Simulation summary

| Compound | Symmetry | System | Theory | Vacuum work function [eV] | experiment |
|---|---|---|---|---|---|
| Ti3ReO | Cmcm | (130) surface | DFT (r2SCAN) | 4.03 | - |
| Cr2B | Fddd | (012) surface | DFT (r2SCAN) | 4.44 | Cr2B (Fddd): work function 2.46 eV (extrapolated to 0 K from linear high-temperature dependence) |
| Ti2Mo2N5 | C2/m | (001) surface | DFT (r2SCAN) | 3.88 | - |
| W3HfNaSi8N16(0001) surface | #187 | - | DFT (r2SCAN) | 1.81 | - |
| Al2TaGe(112) surface | #139 | - | DFT (r2SCAN) | 4.39 | - |
| 2H-NbTe2(0001) surface | #194 | - | rev-vdW-DF2 | 5.33 | - |
| Sc2KOTe2(001) surface | #123 | - | DFT (r2SCAN) | 1.29 | - |
| Y3Ca2Ge3(11-22) surface | #193 | - | DFT (PBEsol) | 3.10 | - |
| GaCo4Ti3(01-15) surface | #166 | - | DFT (r2SCAN) | 3.76 | - |
| Hf6K2P3Te6(0001) surface | #162 | - | r²SCAN+rVV10 | 1.39 | - |
| AlRuLi2(110) surface | #216 | - | DFT (r2SCAN) | 3.80 | - |
| W2NbB(010) surface | #63 | - | DFT (r2SCAN) | 5.06 | - |